{"compound": "chlorinated monoclinic HfO2(-111), with 2.3 terminal Cl and 6.9 bridging Cl per nm²", "system": "reaction Ru(dmbd)(CO)3 → Ru(dmbd)(CO)2* + CO (Ru(dmbd)(CO)3 = tricarbonyl(2,3-dimethylbutadiene)ruthenium), 1.31 nm² cell", "method": "rev-vdW-DF2//r²SCAN+rVV10", "remark": "not checked against measurements; includes the strain of a crowded layer", "ΔEr for forming the adsorbed products from the non-interacting reactants [eV]": 0.90, "ΔEr for non-interacting reactants going to non-interacting products [eV]": 1.07, "energy required to desorb the gaseous product [eV]": 0.17}
{"compound": "SiOCH model surface of methylated a-SiO2 (2.8 Si-CH3/nm², 1.4 OH/nm²)", "system": "reaction [C2H3O2]* + Ru(acac)2(CO)2 → [C2H3O2]Ru(acac)2(CO)* + CO (Ru(acac)2(CO)2 = bis(acetylacetonato)dicarbonylruthenium) at a full inhibitor layer of acetic acid (bound by AcOH + OH* → C2H3O2* + H2O; 0.7 per nm²), 1.45 nm² surface unit cell, gas-phase pressure of 10 Pa", "method": "transition-state theory on rev-vdW-DF2//r²SCAN+rVV10", "remark": "not checked against measurements; crowded by its periodic images; one patch of a glass that a learned potential made; the slab may have a lower form; with estimated vibrations", "log10(net TOF / s⁻¹) at 150 °C, without competing reactions": -28.1, "log10(net TOF / s⁻¹) at 250 °C, without competing reactions": -23.4, "log10(net TOF / s⁻¹) at 350 °C, without competing reactions": -20.1}